DFT results

YFeB2O6 (space group R-3) | DSH (remark: not the ground state) | largest single-site spin moment (m$_{max}$): 4.438 μ_B
monoclinic PuCs$_{2}$BrCl$_{5}$ (space group Cm) | DFT (r2SCAN) | largest single-site spin moment (m$_{max}$): 4.348 μ_B
cubic Ir$_{7}$Fe (space group Fm-3m), pressurized to 5 GPa | DFT (LDA) (remark: not the ground state) | largest single-site spin moment (m$_{max}$): 0.000 μ_B | spin polarisation in the vicinity of the Fermi level: 23.91 %
AgMnInTe3 (space group P1), +3% biaxial strain in the (100) plane, other dimensions held | WC | largest single-site spin moment (m$_{max}$): 4.244 μ_B
Hf2VS2Se3Te (space group Cm) | HISS | largest single-site spin moment (m$_{max}$): 1.758 μ_B
tetragonal Y2MoNbSi2 (space group P-4m2) | DFT (PBEsol) | largest single-site spin moment (m$_{max}$): 0.154 μ_B
hexagonal VKCl$_{3}$ (space group P6$_{3}$/mmc) | mBEEF (remark: not the ground state) | largest single-site spin moment (m$_{max}$): 2.684 μ_B
rhombohedral OsFrF$_{6}$ (space group R-3m), +1% (10-10) biaxial strain | hybrid DFT (HSE06) | largest single-site spin moment (m$_{max}$): 1.728 μ_B | energy relative to the unstrained structure: 0.234 meV per atom | average in-plane normal stress (+ tensile, − compressive): 0.194 GPa
monoclinic GaMoO$_{3}$ (space group P2$_{1}$/m) | PBEsol+SOC (remark: not the ground state) | largest single-site spin moment (m$_{max}$): 2.445 μ_B | maximum absolute site-resolved orbital moment m$_{orb}$: 0.074 μ_B
orthorhombic VCa$_{3}$O$_{4}$ (space group Cmmm) | r2SCAN-L (remark: not the ground state) | largest single-site spin moment (m$_{max}$): 2.549 μ_B
inverse spinel iron(II,III) oxide | PBEsol+SOC (remark: doubtful: the run may have ended in a false, metastable or unconverged electronic or spin state) | largest single-site spin moment (m$_{max}$): 3.749 μ_B [experiment: ordered moment = 3.6 μB (single crystal, for Fe, 298 K, B (octahedral) site, possibly 1.2% Ti, room temperature uncertain)]
rhombohedral Ni$_{4}$CaO$_{8}$ (space group R-3m), -1% [0001] uniaxial strain | DFT (r2SCAN) | largest single-site spin moment (m$_{max}$): 1.686 μ_B | energy relative to the unstrained structure: 0.461 meV per atom | stress along the uniaxial loading direction (positive for tension): -1.234 GPa
monoclinic V$_{2}$Sc$_{2}$O$_{7}$ (space group C2/m) | PBEsol+SOC | largest single-site spin moment (m$_{max}$): 0.959 μ_B | maximum absolute site-resolved orbital moment m$_{orb}$: 0.022 μ_B
tetragonal MnHg$_{2}$MgTe$_{4}$ (space group P-4m2) | TPSS (remark: not the ground state) | largest single-site spin moment (m$_{max}$): 4.333 μ_B
cubic perovskite FeBaO$_{3}$, pressurized to 3 GPa | sX-LDA | largest single-site spin moment (m$_{max}$): 4.424 μ_B
A-type gadolinium oxide, (10-10) plane strained biaxially by -3.6%, remaining dimensions unchanged | TASK | largest single-site spin moment (m$_{max}$): 6.739 μ_B
trigonal MnScKCl$_{6}$ (space group P312) | DFT (r2SCAN) | largest single-site spin moment (m$_{max}$): 4.569 μ_B
tetragonal MnCs$_{2}$Cl$_{4}$Br$_{2}$ (space group I4/mmm) | BLYP | largest single-site spin moment (m$_{max}$): 2.939 μ_B
triclinic CuC$_{2}$N$_{2}$Se$_{2}$ (space group P-1) | r2SCAN+D3(BJ) | largest single-site spin moment (m$_{max}$): 0.495 μ_B
rhombohedral FeLa$_{2}$KO$_{6}$ (space group R-3) | AM05 | largest single-site spin moment (m$_{max}$): 2.364 μ_B
rhombohedral RuCu$_{2}$Br$_{6}$ (space group R-3) | TM | largest single-site spin moment (m$_{max}$): 0.670 μ_B
rhombohedral ZnFeLa$_{2}$O$_{6}$ (space group R-3), pressurized to 20 GPa | r2SCAN-L | largest single-site spin moment (m$_{max}$): 1.652 μ_B
ilmenite-type sodium manganese trichloride, +3% (11-20) biaxial strain | DFT (PBEsol) | largest single-site spin moment (m$_{max}$): 4.445 μ_B | energy relative to the unstrained structure: 5.288 meV per atom | average in-plane normal stress (+ tensile, − compressive): 1.205 GPa
Mn2GeSe4 (space group Cmmm), on the lattice of Mn2SnSe4 | hybrid DFT (HSE06) | largest single-site spin moment (m$_{max}$): 4.582 μ_B